Calculations on BaMgY2O5(1 0 0) (space group Immm) (film thickness 7.5 Å) with vdW-DF-cx yield an ionization potential of 3.90 eV.